Calculated properties

| compound | system | functional | remark | result |
|---|---|---|---|---|
| 6-atom W cluster on β-Si3N4(10-10) with 4.5 NH2 and 4.5 NH per nm² | lowest-energy structure found, unreacted with the surface | DFT-PBEsol | the same calculation in r2SCAN+rVV10 missed its lab check; rests on an intact structure that is metastable against reacting with the surface | formation energy per atom relative to the bulk metal 3.13 eV; cohesive energy per atom of the adsorbed cluster, including its bonding to the surface, vs. free atoms (positive = bound) 6.01 eV; dissociation energy into adsorbed 4-atom and 2-atom clusters 7.16 eV; dissociation energy into adsorbed 3-atom and 3-atom clusters 7.60 eV |
| tetragonal perovskite BaTiO3 | potassium substituting for barium | DFT (r2SCAN) | the perfect host is probably unstable at 0 K; this charge state isn't settled | nearest-neighbour K–O distance, charge state +1 2.51 Å; displacement of K from the lattice site in charge state +1 0.15 Å |
| O2* on Si-terminated TiSi2(021) (C49 phase, cell with a < c < b) | - | RPBE//rev-vdW-DF2 | the same calculation in rev-vdW-DF2 missed its lab check on binding energies; some starts fell apart, so it may be short-lived | G_ads (harmonic), 10 Pa, 200 °C -0.88 eV; G_ads (harmonic), 10 Pa, 300 °C -0.63 eV; G_ads (harmonic), 10 Pa, 400 °C -0.39 eV |
| SiH3OC(CH3)(CHC(CH3)(O))* → SiH2OC(CH3)(CHC(CH3)(O))* + H* on Si-terminated NiSi2(111) | - | optB88-vdW//rev-vdW-DF2 | the same calculation in rev-vdW-DF2 missed its lab check | E_TS − E(gas-phase reactant) -1.10 eV |
| (CH3)2NNH2 adsorbed on N/Ti-terminated TiN(100) | - | detailed balance with unit sticking on rev-vdW-DF2 | this method missed its lab check on binding energies | log10(k_des/s⁻¹) at 200 °C 6.5; log10(k_des/s⁻¹) at 300 °C 8.4; log10(k_des/s⁻¹) at 400 °C 9.7 |
| gas-phase ion-pair formation e⁻ + HNEt2 → NHEt⁺ (rearranged) + C2H5⁻ + e⁻ | parent molecule: diethylamine | CCSD(T)//ωB97X-D3(BJ) | not checked against measurements | thermochemical threshold at 0 K 9.05 eV |
| pair of neutral Y and Os atoms in vacuum | energy: CM frame, scattering: classical, potential: repulsive part, state: lowest found | scalar-relativistic LDA | not checked against measurements | cross section for momentum transfer at an energy of 100 eV 4.72 Å²; cross section for momentum transfer at an energy of 300 eV 3.21 Å²; cross section for momentum transfer at an energy of 1000 eV 1.90 Å²; cross section for momentum transfer at an energy of 3000 eV 1.05 Å² |
| splitting of chemisorbed CH3N(CH2)CH3 into adsorbed CH3N(CH2)CH2 and a hydrogen adatom on Al-terminated RuAl(100) | - | rev-vdW-DF2 | - | breaking C-H bond distance at the TS 1.47 Å; modulus of the imaginary harmonic frequency of the transition structure on a rigid slab 1356 1/cm; Q_ads^TS (Bader, net) -1.41 e; ZPE(TS) − ZPE(reactant state) -0.17 eV |
| gas-phase oxidative-addition pathway from W(CO)5 + NH3 to WH(NH2)(CO)5 | - | ωB97X-D3(BJ) | - | d(N–H) of the broken bond in the product 3.68 Å; residual N···H Mayer bond order in the product after cleavage of that bond 0.04; product W-N bond length (bond formed by the reaction) 2.09 Å; BO_Mayer(W–N) of the new bond in the product 0.87; product W-H bond length (bond formed by the reaction) 1.76 Å; BO_Mayer(W–H) of the new bond in the product 0.66 |
| Se-decorated O vacancy near the interface of amorphous SiO2 on amorphous InGaZnO4 (interface model 2) | depth in a-InGaZnO4 = 1.2 Å, relative to interface 1 | DFT (r2SCAN) | one site in one model; includes a wider rearrangement of the stack; not checked against measurements | binding energy with respect to atomic Se (positive = exothermic binding), q = +1 → +1 3.05 eV |
| interstitial oxygen just below the rhodium (111) surface | 3 O adatoms per cell (5.3 nm⁻²), the most weakly bound one moved to its preferred subsurface site no deeper than 2.15 Å while the rest remain adsorbed | rev-vdW-DF2 | this method missed its lab check on pure metals | energy relative to the O adatom 2.19 eV |
| additional Mo atom in carbon-doped oxide (SiCOH) with one methyl per Si atom | charge state +2, averaged over the lowest-energy site in each cell | DFT (r2SCAN) | this method missed its lab check; the glass is a bond-switching model | minimum interatomic distance to Mo 2.15 Å |